Calculated properties

Q: What does r²SCAN give for Ca₃Ga₄Sr (P4/mmm, #123)?
A: The elastic constant (C11) is 86.7 GPa, the elastic constant (C12) is 2.1 GPa, the elastic constant (C13) is 29.3 GPa, the elastic constant (C33) is 61.6 GPa, the elastic constant (C44) is 36.3 GPa and the elastic constant (C66) is 13.7 GPa.